Within DFT (r2SCAN), Al₃₅SbAs₃₆ in P3̄m1 is found to have a volume of 18.3 Å³/atom. Within DFT (r2SCAN), the (130) surface of Ga5Pb in Cmmm (remark: perhaps lowered by a distortion) is found to have a surface energy of 0.15 J/m2.